According to DFT (r2SCAN), the (110) surface of Li5 O5 Sb1 [C2/m] has a surface energy of 0.95 J/m2.